DFT results

When Zr2Ti2Mn3Rh in P4/mmm (4 + 4 superlattice) is calculated with WC, the density of states within about 0.4 eV of the Fermi level is 1.053 states/eV per atom and the spin polarisation near the Fermi level is -32.36 %.
When Ti6TeS in No. 12 ((2+2) SL) is calculated with r2SCAN meta-GGA, the density of states within about 0.4 eV of the Fermi level is 0.819 states/eV per atom.
We ran r2SCAN meta-GGA on TiNb in No. 164 ((2+2) SL) and found that its density of states within about 0.4 eV of the Fermi level is 1.282 states/eV per atom.
When Ca2Ni3CuSiGe in No. 156 ((2+2) SL) is calculated with WC, the density of states within about 0.4 eV of the Fermi level is 0.521 states/eV per atom.
We ran r2SCAN meta-GGA on NbVC2 in No. 59 ((4+4) SL) and found that its density of states within about 0.4 eV of the Fermi level is 0.498 states/eV per atom.
We ran LAK on L12 Ni3Ge and found that its density of states within about 0.4 eV of the Fermi level is 0.702 states/eV per atom.
When FeRuN4 in P21212 (2 + 2 superlattice) is calculated with mBEEF, the density of states within about 0.4 eV of the Fermi level is 0.468 states/eV per atom.
We ran MS2 on Ta2WAl in No. 123 and found that its density of states within about 0.4 eV of the Fermi level is 0.587 states/eV per atom.